When a Si DB backed by three Si atoms near the Si(001)/SiO2 interface, interface model 3 (0.8 Å into the Si from interface 2, total charge 0, reaction: Si• + HF → Si-F + H) is calculated with HISS (remark: one path at one site in one model; the released atom ends up bonded, not free; the products have a lower arrangement; not checked against measurements), the relative energy of the final state (zero: separated neutral dangling bond and HF gas molecule) is -0.29 eV.